Simulation summary

orthorhombic HfO4Ti [Pmc21], N-for-O substitution (next to 2 Ti), N doping level: 12.5% / DFT (PBEsol) / cell parameter a: 3.876 angstrom / lattice parameter b: 9.248 angstrom / lattice parameter c: 6.263 angstrom / ⟨d⟩ from the doped site to its 2 NNs: 1.875 angstrom / lattice volume change on a per-atom basis: 2.299 %
trigonal Cd8S4SeTe3 [P3m1] / DFT (PBE) / cell parameter a: 8.799 angstrom / lattice parameter c: 7.202 angstrom
monoclinic O2PbSn [P21/m] / rev-vdW-DF2 / cell parameter a: 4.976 angstrom / lattice parameter b: 3.970 angstrom / lattice parameter c: 7.796 angstrom / calculated density: 7.720 g/cc / average nearest-neighbour interatomic distance: 2.229 angstrom / conventional unit cell angle β: 91.16 deg
monoclinic Hf2O8TiZr [C2/m] / DFT (PBE) / cell parameter a: 9.600 angstrom / lattice parameter b: 6.356 angstrom / lattice parameter c: 4.825 angstrom
rhombohedral GaIn3S2Se2 [R3m], Te-for-Se substitution (next to 3 In), 1 of 8 replaced / PBE+D3(BJ) / cell parameter a: 3.906 angstrom / lattice parameter c: 48.75 angstrom / ⟨d⟩ from the doped site to its 3 NNs: 2.787 angstrom / lattice volume change on a per-atom basis: 1.403 %
cubic Cd3MgO4 [P-43m] / DFT (PBEsol) / cell parameter a: 4.940 angstrom
tetragonal AgAs2CaCo [I-4m2], Ni-for-Co substitution, 1 of 6 replaced / DFT (PBE) / cell parameter a: 4.190 angstrom / lattice parameter c: 10.91 angstrom / ⟨d⟩ from the doped site to its 4 NNs: 2.560 angstrom / lattice volume change on a per-atom basis: 0.045 %
monoclinic MoS6Se2W3 [Pm] / PBE+D3(BJ) / cell parameter a: 5.518 angstrom / lattice parameter b: 3.188 angstrom / lattice parameter c: 12.39 angstrom